{"compound": "SrCu4Sb2", "space_group": "R-3m", "method": "PET-OMat-S (machine-learned potential)", "remark": "without LO-TO splitting", "highest phonon wavenumber at q = 0 (without LO–TO splitting) [cm-1]": 184}
{"compound": "In3SbTe2", "space_group": "I4/mmm", "method": "DFT (PBEsol)", "remark": "without LO-TO splitting", "highest phonon wavenumber at q = 0 (without LO–TO splitting) [cm-1]": 126}
{"compound": "Ag2ZnSiS4", "space_group": "I-4", "system": "+0.8% uniaxial strain along [110]", "method": "DFT (PBEsol)", "remark": "without LO-TO splitting", "highest phonon wavenumber at q = 0 (without LO–TO splitting) [cm-1]": 487}
{"compound": "Fe2C", "space_group": "I4/mcm", "method": "SevenNet-l3i5 (machine-learned potential)", "remark": "without LO-TO splitting", "highest phonon wavenumber at q = 0 (without LO–TO splitting) [cm-1]": 505}
{"compound": "HfMg6O8", "space_group": "Fm-3m", "method": "HISS", "remark": "without LO-TO splitting", "highest phonon wavenumber at q = 0 (without LO–TO splitting) [cm-1]": 731}
{"compound": "InCaSr2C", "space_group": "P4/mmm", "method": "WC", "remark": "without LO-TO splitting", "highest phonon wavenumber at q = 0 (without LO–TO splitting) [cm-1]": 323}
{"compound": "NiPtCo2Cu2", "space_group": "P4/mmm", "system": "under biaxial strain of +1% in the (001) plane, other dimensions fixed", "method": "EAM (force field)", "remark": "without LO-TO splitting", "highest phonon wavenumber at q = 0 (without LO–TO splitting) [cm-1]": 275}
{"compound": "Ir3Mo", "space_group": "P63/mmc", "method": "HSE06 hybrid DFT", "remark": "without LO-TO splitting", "highest phonon wavenumber at q = 0 (without LO–TO splitting) [cm-1]": 216}
{"compound": "Ta7Ni", "space_group": "P4/mmm", "method": "r2SCAN meta-GGA", "remark": "without LO-TO splitting", "highest phonon wavenumber at q = 0 (without LO–TO splitting) [cm-1]": 196}
{"compound": "Zn2MgPbSe2Te2", "space_group": "Cm", "system": "cell parameters taken from PbZn2CdSe2Te2", "method": "DFT (PBEsol)", "remark": "without LO-TO splitting", "highest phonon wavenumber at q = 0 (without LO–TO splitting) [cm-1]": 242}
{"compound": "Sn3Pb3Se2Te4", "space_group": "C2/m", "method": "SevenNet-0 (machine-learned potential)", "remark": "without LO-TO splitting", "highest phonon wavenumber at q = 0 (without LO–TO splitting) [cm-1]": 121}
{"compound": "GaInN2", "space_group": "Pmn21", "method": "DFT (PBEsol)", "remark": "without LO-TO splitting", "highest phonon wavenumber at q = 0 (without LO–TO splitting) [cm-1]": 647}
{"compound": "Se2Te", "space_group": "C2", "method": "optPBE-vdW", "remark": "doubtful: it relaxed to a cell whose proportions differ from the given one's by over 8%; without LO-TO splitting", "highest phonon wavenumber at q = 0 (without LO–TO splitting) [cm-1]": 174}
{"compound": "BeSnSeTe", "space_group": "P63mc", "method": "rVV10", "remark": "without LO-TO splitting", "highest phonon wavenumber at q = 0 (without LO–TO splitting) [cm-1]": 434}
{"compound": "AlGa3As2Sb2", "space_group": "R3m", "system": "under uniaxial strain of +1% in the [1-100] direction", "method": "r2SCAN meta-GGA", "remark": "without LO-TO splitting", "highest phonon wavenumber at q = 0 (without LO–TO splitting) [cm-1]": 361}
{"compound": "ZnAuSrSi2", "space_group": "I-4m2", "method": "HSE12s", "remark": "without LO-TO splitting", "highest phonon wavenumber at q = 0 (without LO–TO splitting) [cm-1]": 407}
{"compound": "Cd3MgS4", "space_group": "P-43m", "method": "r2SCAN meta-GGA", "remark": "without LO-TO splitting", "highest phonon wavenumber at q = 0 (without LO–TO splitting) [cm-1]": 331}
{"compound": "K3SbTe4", "space_group": "I-43m", "method": "PET-OMat-S (machine-learned potential)", "remark": "without LO-TO splitting", "highest phonon wavenumber at q = 0 (without LO–TO splitting) [cm-1]": 180}
{"compound": "ZrSe", "space_group": "P4/nmm", "method": "DFT (PBEsol)", "remark": "without LO-TO splitting", "highest phonon wavenumber at q = 0 (without LO–TO splitting) [cm-1]": 219}
{"compound": "ScAgCuIn", "space_group": "F-43m", "system": "-1% biaxial strain in the (001) plane", "method": "DFT (PBEsol)", "remark": "without LO-TO splitting", "highest phonon wavenumber at q = 0 (without LO–TO splitting) [cm-1]": 219}
{"compound": "BiIn2LaTe4", "space_group": "P2/m", "system": "under biaxial strain of +3.6% in the (001) plane, other dimensions fixed", "method": "SevenNet-l3i5 (machine-learned potential)", "remark": "without LO-TO splitting", "highest phonon wavenumber at q = 0 (without LO–TO splitting) [cm-1]": 103}
{"compound": "Ca2NI", "space_group": "P63/mmc", "system": "biaxial ε∥ = +2%, (10-10) plane", "method": "r2SCAN meta-GGA", "remark": "without LO-TO splitting", "highest phonon wavenumber at q = 0 (without LO–TO splitting) [cm-1]": 462}
{"compound": "AlLaGe2", "space_group": "P-3m1", "method": "HSE06 hybrid DFT", "remark": "without LO-TO splitting", "highest phonon wavenumber at q = 0 (without LO–TO splitting) [cm-1]": 287}
{"compound": "LuMgNO", "space_group": "P4/mmm", "method": "MACE-MPA-0 (machine-learned potential)", "remark": "without LO-TO splitting", "highest phonon wavenumber at q = 0 (without LO–TO splitting) [cm-1]": 490}